Simulation summary

gaseous SiF3(StBu), name: (tert-butanethiolato)trifluorosilane / binary-encounter-Bethe (BEB) theory on G0W0 levels//ωB97X-D3(BJ) (remark: not checked against measurements) / electron-impact ionization rate coefficient (Maxwellian electrons, kT = 2 eV) 2.8e-16 m³/s / electron-impact ionization rate coefficient (Maxwellian electrons, kT = 3 eV) 2.7e-15 m³/s / electron-impact ionization rate coefficient (Maxwellian electrons, kT = 5 eV) 2e-14 m³/s / electron-impact ionization rate coefficient (Maxwellian electrons, kT = 10 eV) 1.2e-13 m³/s
aqueous reaction of HF with B(OH)2-OSi(OH)3 (a model cluster for borosilicate glass) that breaks the B–O bond, microsolvated by 2 extra waters, 1 mol/L etchant, associative route / LC-ωPBE-D3(BJ)/SMD//B3LYP-D4 (remark: this method missed its lab check) / Gibbs energy barrier at 25 °C (largest rise from the reactants or any minimum reached first) 62.8 kJ/mol / log10 of the Eyring rate per bond in s⁻¹ (25 °C, 1 mol/L of etchant) 1.8
hydroxylated α-cristobalite SiO2(101) (single silanols, 4.9 OH/nm²), band of the rock of CH3 bonded to N (mixed with the antisymmetric N-C stretch of CH3 bonded to N; the 2nd highest in wavenumber of 3 such; 8 modes per cell) at the reacting site before the step O-Mo(NMe2)3* → O-MoH(NMe2)2* + MeN=CH2 (earlier: Mo(NMe2)4 binds at O-H and loses NMe2 as HNMe2), lateral cell size 1.6 nm² / r2SCAN+rVV10 (remark: such values missed their lab check in r2SCAN+rVV10) / harmonic wavenumber of the band's lowest mode 1045 cm-1 / harmonic wavenumber of the band's highest mode 1144 cm-1 / harmonic wavenumber (as seen by a field normal to the surface) 1059 cm-1 / harmonic wavenumber (as seen by a field parallel to the surface) 1068 cm-1
Ga-Zn-O in the amorphous phase (Ga:Zn at. ratio 1:2), O atom (bonded to 1 Ga and 2 Zn; 2.83 Å from the defect) at interstitial H (charge -1; as H on metal; nearest metals Zn at 1.7 Å, Ga at 1.7 Å, Ga at 2.7 Å, Zn at 2.8 Å and Zn at 3.1 Å) / LAK on r2SCAN geometries (remark: such values missed their lab check; a learned potential made the glass; usually not the lowest form at this charge) / quadrupole coupling C_Q of ¹⁷O 3.78 MHz
orthorhombic nickel germanide (NiGe) [#62], MnP-type, b < a < c, (010)[100] shear, all other stress components relaxed / RPBE / true shear stress (at 17.5% shear strain) 11.3 GPa / true shear stress (at 18.4% shear strain) 11.2 GPa / true shear stress (at 19.2% shear strain) 10.8 GPa / true shear stress (at 21% shear strain) 2.28 GPa
unsupported 6-cation-layer ZrO2 (101) slab cleaved from the tetragonal P42/nmc phase, 3.6 × 3.6 × 5.2 Å cell setting, adsorbate-free, 2 Zr-site Sm dopant(s) and 1 vacant O site(s) per 45 Å² cell, dopants at mid-thickness / r2SCAN+rVV10 (remark: not checked against measurements; the doped film is only metastable) / mean effective coordination number of Sm 7.75 / mean bond length of Sm 2.373 Å / mean Bader charge of Sm 2.16 e / shortest distance from Sm to Sm 3.64 Å / shortest distance from Sm to O vacancy 4.04 Å / mean change in the bond vectors far from the dopants 0.15 Å
reaction Rh(acac)(CO)2* + H* → Rh(CO)2* + Hacac* on Rh(111), Hacac: acetylacetone (enol), acac: acetylacetonate / harmonic transition-state theory on RPBE//rev-vdW-DF2 (remark: a ligand is bound by another atom than usual; the saddle is only one stage's, and another may be higher; DFT didn't follow the whole path) / log10 of the backward rate constant in s⁻¹ (300 °C, per site at unit coverages) 8.4
clean Ge(100)-p(2×2) surface with asymmetric dimers, N atom (in C8H24N4Ta; bonded to 2 C and Ta, and to Ge of the surface) of the adsorbed product of the step Ta(NMe2)5 → Ta(NMe2)4* + NMe2*, adsorbate coverage of 0.78 per nm² / HSE06 ΔSCF on r2SCAN+rVV10 geometries (remark: its lab check passed, but had no case like this; the product may have lower forms) / core-level N 1s binding energy (from the vacuum level of the adsorbate-free surface, calibrated to one measured line) 404.35 eV
reaction Cu(P(CH3)3)Cp(g) + 1/2 HCOOH(g) → Cu(s) + CpH(g) + P(CH3)3(g) + 1/2 CO2(g) / rev-vdW-DF2 (remark: this method missed its lab check, putting depositions too far uphill) / electronic reaction energy -0.35 eV / reaction free energy with each gas at 1 bar (200 °C) -1.01 eV / reaction free energy with each gas at 1 bar (300 °C) -1.13 eV / reaction free energy with each gas at 1 bar (400 °C) -1.24 eV
monoclinic ZrO2 [P21/c], Mn on Zr's site, net spin 4 μB at charge -1 and 5 μB at charge -2 / r2SCAN / mass-weighted displacement ΔQ between the charge states (-1/-2) 2.66 amu^½ Å / largest displacement of an atom between the charge states (-1/-2) 0.25 Å
In-Ga-O in the amorphous phase (In:Ga at. ratio 2:1), hydroxyl's H at interstitial H (charge -1; with two electrons trapped on metals) / HSE06 on r2SCAN geometries (remark: such values missed their lab check, which had only other elements; a learned potential made the glass; most sites may ionize in a larger cell; some sites aren't minima in HSE06; some sites include a lasting rearrangement of the glass; most sites are probably less stable than at charge +1) / size of the quadrupole coupling C_Q of ²H (mean over 33 sites) 0.243 MHz / size of the quadrupole coupling C_Q of ²H (lowest of 33 sites) 0.157 MHz / size of the quadrupole coupling C_Q of ²H (highest of 33 sites) 0.299 MHz / scatter (1σ) of the size of the quadrupole coupling C_Q of ²H (over 33 sites) 0.041 MHz / size of the quadrupole coupling C_Q of ²H (mean over the 5 sites where its O is bonded to 2 In) 0.273 MHz / size of the quadrupole coupling C_Q of ²H (mean over the 10 sites where its O is bonded to 2 In and 1 Ga) 0.233 MHz
zinc blende AlN with Hf on 2.08% of the cation sites and C on 2.08% of the anion sites, stress-free, one quasi-random Al47HfCN47 cell / HSE06 on r2SCAN+rVV10 geometries (remark: not checked against measurements) / highest filled level relative to the wurtzite phase's (aligned at the anions) 0.11 eV / lowest empty level relative to the wurtzite phase's (aligned at the anions) -1.27 eV
Si(100)-(2×1):H with one H bonded to each Si of every dimer, band of the C-C stretch of CH bonded to two C and Ru (mixed with the bend of CH bonded to two C and Ru; C-C stretch of CH2 bonded to two C; the highest in wavenumber of 3 such; one mode per cell) at the reacting site after the step Si-H* + Ru(EtCp)(dmpd) → Si-Ru(EtCp)* + Hdmpd (dmpd = 2,4-dimethylpentadienyl), lateral cell size 1.2 nm² / r2SCAN+rVV10 (remark: the product may have lower forms) / mean length of the stretching bonds 1.428 Å / Cartesian force constant between the bond's two atoms (along the bond) 27.7 eV/Å² / share of the named motion in the band 35 %
tantalum diffusion along the (11-23)[1-100] symmetric tilt grain boundary in hexagonal close-packed ruthenium / r2SCAN (remark: this method missed its lab check; may depend on the cell's width) / activation energy including any defect formation (along [1-100]) 3.25 eV / activation energy including any defect formation (along [11-2-2]) 3.29 eV / activation energy in the easiest direction minus the bulk's -1.85 eV / activation energy in the easiest direction minus the bulk's, plus the segregation energy -2.69 eV
heavily doped SiGe (F-43m) with 3.12% substitution of Ge by Mn ([Mn] = 7.3×10²⁰ cm⁻³), long-range-ordered alloy, regularly spaced neutral dopants, constrained to the pristine r2SCAN cell, no SO coupling / r2SCAN (remark: not checked against measurements; its carriers are neither clearly free nor bound; the valence band edge is ill-defined) / computed mean energy of the majority-spin Mn d level in the gap (above the valence band edge) 0.020 eV / computed bottom of the majority-spin Mn d level in the gap (above the valence band edge) -0.23 eV / computed top of the majority-spin Mn d level in the gap (above the valence band edge) 0.39 eV / filling of the majority-spin Mn d level in the gap 72 % / share on Mn of the majority-spin Mn d level in the gap 28 %
aqueous cleavage of the Si-O bond of Si(OH)-O at a corner of the cube Si8O12, whose other corners bear H (a cluster model of SiO2) by HF with H3O⁺, 3 additional explicit water molecules, 1 M preassociated etchant, associative pathway / LC-ωPBE-D3(BJ)/SMD//B3LYP-D4 (remark: this method missed its lab check) / Gibbs energy of the reactant complex relative to the separated reactants (25 °C) 30.3 kJ/mol / Gibbs energy of the first transition state relative to the separated reactants (Si-F forms and H transfer, 25 °C) 77.5 kJ/mol / Gibbs energy of the intermediate relative to the separated reactants (adduct, 25 °C) 67.6 kJ/mol / Gibbs energy of the product complex relative to the separated reactants (25 °C) 14.6 kJ/mol
cubic ordered Ga0.75Al0.25P [#215], Ni substitutional on Ga, chemically ordered alloy, growth conditions giving the lowest formation energy, Δμ(Ni) = -0.66 eV, Δμ(Ga) = -0.74 eV with respect to elemental Ni and Ga / r2SCAN with HSE06 band edges (remark: not checked against measurements) / formation energy with Fermi level at valence band top (charge +2) 2.32 eV / formation energy with Fermi level at valence band top (charge 0) 1.75 eV / formation energy with Fermi level at valence band top (charge -1) 2.63 eV / formation energy with Fermi level at valence band top (charge -2) 4.25 eV / formation energy with Fermi level in mid gap 1.48 eV
bare Si0.5Ge0.5(100) slab with surface dimers buckled in a p(2 × 2) pattern, Mo atom (in C5MoO5; bonded to 5 C, and to Si and Ge of the surface) of reacted Mo(CO)6 (split into C5MoO5 (on Ge and Si) and CO (on Si)), adsorbate coverage of 0.82 per nm² / PBEsol ΔSCF on r2SCAN+rVV10 geometries (remark: its lab check passed, but had no case like this; one random arrangement of the alloy; its calibration, in a metal, may not carry over; other products may be lower; less sure for a transition metal in a compound) / core-level Mo 3d5/2 binding energy (from the vacuum level of the adsorbate-free surface, calibrated to one measured line) 233.06 eV
orthorhombic dimolybdenum carbide (Mo2C) [#60], Re in solid solution, chemical potentials bounded by the elemental phases or spontaneous vacancy formation, competing compounds not considered / r2SCAN (remark: not checked against measurements) / equilibrium activation energy of diffusion as an interstitial, from its most stable site (Mo-rich) 6.21 eV / equilibrium activation energy of diffusion as an interstitial, from its most stable site (C-rich) 6.47 eV
amorphous In-Zn oxide (In:Zn = 2:1), O atom (bonded to 2 In and 2 Zn; 3.48 Å from the defect) at interstitial H (charge +1; as a hydroxyl; nearest metals Zn at 2.5 Å, In at 2.6 Å, In at 2.7 Å, In at 3.1 Å and Zn at 3.1 Å) / r2SCAN (remark: not checked against measurements; a learned potential made the glass; includes a lasting rearrangement of the glass; without the cell's charged background, about 0.2 eV higher per unit of positive charge; with the core hole its sign may differ) / initial-state O 1s binding-energy shift (relative to its element's mean in the defect-free film) -0.14 eV / initial-state O 1s binding-energy shift (relative to the same atom without the defect) -0.21 eV
α-Al2O3 [R-3c], F on O's site next to Zn on Al's site, charge -1, spin 1/2, about C1 symmetry, nucleus: Al with 5 O at 1.83 to 2.00 Å, 3.27 Å from the atom with the most spin / PBEsol on HSE06 geometries (remark: this charge is never the stable one; the isotropic part lacks core polarization) / isotropic ²⁷Al hyperfine coupling a 370 MHz / axial ²⁷Al hyperfine coupling b (A∥ = a + 2b) 13.7 MHz
6-layer WS2 in AbA BcB AbA CaC AbA BcB stacking, stacking order: bottom → top, anions: uppercase / HSE06 on r2SCAN+rVV10 geometries (remark: not checked against measurements) / computed band gap 1.65 eV
In-Ga-O in the amorphous phase (In:Ga at. ratio 1:1), 13 O atoms (those within 4 Å of the defect) at an O vacancy (charge +2; the missing O was bonded to 2 In and 1 Ga; nearest metals In at 2.1 Å, In at 2.7 Å, Ga at 3.0 Å, Ga at 3.0 Å and Ga at 3.2 Å) / r2SCAN (remark: not checked against measurements; a learned potential made the glass; includes a lasting rearrangement of the glass; without the cell's charged background, about 0.2 eV higher per unit of positive charge) / mean initial-state O 1s binding-energy shift (relative to the same atoms without the defect) -0.07 eV
wurtzite-type Ga0.67Sc0.33N(0001) capacitor with Zr-terminated ZrN(111) electrodes at zero bias, rock-salt ZrN contacts strained to fit a film 8 cation layers thick, ordered alloy with the less common cation in zigzag chains, single polarization domain / r2SCAN+rVV10 (remark: not checked against measurements; an interface reacted; carriers spilled into the film in r2SCAN+rVV10, so barriers and fields reflect a pinned band edge, not the interface) / out-of-plane electric field in the film (negative if it opposes the polarization) 7.8 MV/cm
dangling bond on a germanium atom with two Ge and one O nearest neighbors, in the vicinity of the Al2O3/Ge(001) interface, 0.9 Å into the Ge from interface 1, the upper (001) face of Ge against Al2O3, total charge 0, reaction: Ge• + HCl → Ge-Cl + H / HISS (remark: one path at one site in one model; not checked against measurements) / reaction energy from separated reactants to separated products 1.24 eV
amorphous 1:4:1 indium-gallium-zinc oxide, O atom (bonded to 1 In and 2 Ga; to 1 In, 2 Ga and 1 Zn without the defect; 3.91 Å from the defect) at an O vacancy (charge 0; the missing O was bonded to 2 Ga and 1 Zn; nearest metals Ga at 1.6 Å, Zn at 1.7 Å, Ga at 2.2 Å, Ga at 2.6 Å and In at 3.3 Å) / r2SCAN (remark: not checked against measurements; a learned potential made the glass; with the core hole its sign may differ) / initial-state O 1s binding-energy shift (relative to its element's mean in the defect-free film) 0.08 eV / initial-state O 1s binding-energy shift (relative to the same atom without the defect) 0.07 eV
gallium antimonide (GaSb), S substitutional on Sb, defect charge +1, concentration 1e20 cm⁻³, carrier-phonon scattering not included / PBEsol (partly with r2SCAN force constants) + T-matrix and Boltzmann transport (remark: the same calculation in r2SCAN missed its lab check on dopants that give free carriers; the defect's scattering is probably a little low; the host's gap nearly or wholly closes in this functional) / mean phonon-defect scattering rate from the force-constant change alone (0.5 THz) 0.011 ns⁻¹ / mean phonon-defect scattering rate from the force-constant change alone (1 THz) 0.36 ns⁻¹ / mean phonon-defect scattering rate from the force-constant change alone (1.5 THz) 15 ns⁻¹ / mean phonon-defect scattering rate from the force-constant change alone (2 THz) 24 ns⁻¹ / mean phonon-defect scattering rate from the force-constant change alone (3 THz) 46 ns⁻¹
amorphous InGaZnO4 of low density (5.53 g/cm³), In atom (neighbours O at 2.12, 2.16, 2.24 and 2.42 Å; nearest metal Zn at 3.14 Å; 2.63 Å from the defect) with the most spin in its sphere at an O vacancy holding one H (charge 0; as H on metal; the missing O was bonded to 1 In, 1 Ga and 1 Zn; nearest metals Ga at 1.7 Å, Zn at 2.2 Å, In at 2.6 Å, Zn at 3.1 Å and Zn at 3.5 Å) / LAK on r2SCAN geometries (remark: not checked against measurements; a learned potential made the glass; the isotropic part lacks core polarization; this form is never the stable one in HSE06) / isotropic ¹¹⁵In hyperfine coupling 6772 MHz / principal ¹¹⁵In hyperfine value (smallest in size) 6674 MHz / principal ¹¹⁵In hyperfine value (middle in size) 6684 MHz / principal ¹¹⁵In hyperfine value (largest in size) 6957 MHz
product complex for the gas-phase protonolysis reaction WOF3I + HI → WOF2I2 + HF, S = 0 / ωB97M-V//ωB97X-D3(BJ) (remark: not checked against measurements) / enthalpy at 298 K relative to the separated reactants 1.6 kJ/mol
Si(NH2)F2-NHSiH3 + 2 HF reaction in water (Si–N cleavage, silicon nitride cluster model), 3 additional explicit water molecules, 1 M preassociated etchant, associative pathway / ωB97M-V/SMD//B3LYP-D4 (remark: this method missed its lab check) / Gibbs energy of the reactant complex relative to the separated reactants (25 °C) 31.3 kJ/mol / Gibbs energy of the first transition state relative to the separated reactants (Si-F forms, 25 °C) 35.6 kJ/mol / Gibbs energy of the first intermediate relative to the separated reactants (adduct, 25 °C) -39.7 kJ/mol / Gibbs energy of the second transition state relative to the separated reactants (Si-F forms and H transfer, 25 °C) -22.9 kJ/mol / Gibbs energy of the second intermediate relative to the separated reactants (adduct, 25 °C) -45.7 kJ/mol / Gibbs energy of the third intermediate relative to the separated reactants (adduct, 25 °C) -119.9 kJ/mol
F-43m AlP with [S_P] = 1.5×10²¹ cm⁻³ (6.25% of P sites), periodically doped with neutral impurities, r2SCAN cell parameters from before doping, excluding SOC / r2SCAN (remark: the same calculation in HSE06 missed its lab check) / optical effective mass (undoped host with as many electrons in rigid bands) 0.458 m_e / unscreened plasma energy (undoped host with as many electrons in rigid bands) 2.14 eV
In-Zn-O in the amorphous phase (In:Zn at. ratio 1:2), In atom (bonded to 5 O at 2.11 to 2.25 Å), pristine, quenched model 3 / HSE06 on r2SCAN geometries (remark: such values missed their lab check, which had only other elements; a learned potential made the glass) / quadrupole coupling C_Q of ¹¹⁵In -171 MHz